Ni at the Σ9 (221)[1-10] symmetric tilt grain boundary in bcc Mo, one solute atom per 0.89 nm² / RPBE (remark: only its sign in r2SCAN was checked against measurements) / Rice-Wang change in work of separation per solute atom, solute at its most stable site on either fracture surface (negative if embrittling): 0.33 eV
amorphous oxide with a metal composition of In:Ga:Zn = 1:3:2, O atom (bonded to 2 In and 1 Ga; 3.26 Å from the defect) at an O vacancy (charge 0; the missing O was bonded to 1 In, 1 Ga and 2 Zn; nearest metals In at 1.5 Å, Zn at 1.8 Å, Ga at 2.0 Å, Zn at 2.5 Å and Ga at 3.6 Å) / DFT-r2SCAN (remark: not checked against measurements; a learned potential made the glass; with the core hole its sign may differ) / O 1s binding energy shift in the initial-state approximation, relative to the O mean in the pristine film: -0.72 eV / defect-induced initial-state shift in the O 1s binding energy of the same atom: -0.17 eV
reaction Ir(MeCp)(chd)* → Ir(cyclo[CH2CHCHCHCHCH])(MeCp)* + H* on Ir(211) precovered with 7.7 CO per nm², 1.82 nm² cell, chd: 1,3-cyclohexadiene / rev-vdW-DF2 / C-H bond length in the transition state (breaking bond): 1.43 Å / imaginary frequency of the transition state (magnitude, rigid slab): 561 cm⁻¹ / q$_{ads}$(TS), net Bader charge: 0.21 e / ZPE difference between transition state and initial state: -0.11 eV
hydroxylated m-HfO$_{2}$($\bar{1}$11) with 2.3 terminal and 2.3 bridging OH groups per nm², band of the O-H stretch of hydrogen-bonded OH bonded to two Hf (2 modes per cell) at the reacting site before the step O-H* + SiH3(NSi2H6) → O-SiH3* + disilazane, 1.3 nm² surface cell / r2SCAN+rVV10 (remark: such values missed their lab check in r2SCAN+rVV10; rough for a hydrogen-bonded group) / Morse-corrected vibrational frequency: 2811 cm⁻¹
Ge vacancy with added H near the interface of pseudomorphic Si0.5Ge0.5 on Si(001), depth in Si$_{0.5}$Ge$_{0.5}$ = 3.5 Å, relative to interface 1 / DFT-HSE06 (remark: one site in one model; this method missed its lab check) / isotropic hyperfine coupling constant A$_{iso}$ of the 29Si nucleus with the most spin density, charge state -2: -423.4 MHz
SiO$_{2}$(101) (α-cristobalite, single SiOH: 4.9 nm⁻²), O atom (in Cl3HMoO2; bonded to O and Mo) of the adsorbed product of the step O-MoCl4* + H2O2 → O-MoCl3(OOH)* + HCl (earlier: MoCl5 binds at O-H and loses Cl as HCl), adsorbed at an areal density of 0.61/nm² / r2SCAN on r2SCAN+rVV10 geometries (remark: the product may have lower forms; less sure, as electrons probably drifted into a level that the hole pulls down) / net Bader charge of the core-ionized oxygen atom, core-hole charge included: -0.24 e / Bader electrons gained by the adsorbate upon core-hole creation (overestimates the charge transfer): 0.24
silicon (amorphous, hydrogenated, 10 at.% H, cell formula H$_{12}$Si$_{108}$), reaction Si-Si + HBr → Si-Br + H-Si of one molecule with one Si-Si bond, at one 2.43 Å bond picked for a low product, with the attacked Si bonded to 4 Si, and the leaving Si to 4 Si at angles of 62°, 91° and 119° to the bond / r2SCAN+rVV10 (remark: this method missed its lab check on reaction energies; a learned potential made the glass; some cells of the glass have a lower form; the molecule falls apart with no barrier) / E(product) − E(empty glass) − E(free molecule): -1.60 eV
As_In defect near the interface between HfO$_{2}$ and In-terminated InAs(001), 3.5 Å into the InAs from interface 2, the lower cation-terminated (001) face of InAs against HfO2, at a site bonded to 4 As / DFT-r2SCAN (remark: one site in one model; the same calculation in HSE06 missed its lab check) / U_eff = E(q+1) + E(q−1) − 2E(q) at q = +1: -0.03 eV / U_eff = E(q+1) + E(q−1) − 2E(q) at q = 0: 0.87 eV